Calculated properties

| Formula | Symmetry | System | Method | Result |
|---|---|---|---|---|
| GeSe | - | sheet | PBEsol | lattice constant a 3.944 Å; lattice constant b 4.067 Å; mean distance to the nearest neighbour 2.501 Å; height between the outermost atoms 2.636 Å; shortest distance from Se to its first shell of neighbours 2.501 Å; longest distance from Se to its first shell of neighbours 2.665 Å |
| WSnS₄ | Cmmm, #65 | at 3 gigapascals | PBEsol | lattice constant a 7.873 Å; lattice constant b 7.974 Å; lattice constant c 3.868 Å; density 5.892 g/cm³; mean distance to the nearest neighbour 2.383 Å |